Computed values

[rev-vdW-DF2] Hf(NH)I(ads) → Hf(NH)(ads) + I(ads) on HfN(100) with mixed Hf/N termination (remark: the program warned about an electronic state; close to its periodic image, so may depend on the cell's size): transition-state Hf–I bond length for the bond being broken = 4.71 Å, TS imaginary mode frequency with a frozen slab (absolute value) = 8 cm-1, net Bader charge of the adsorbate at the transition state = -0.77 e, ZPVE correction to the forward barrier height = -0.01 eV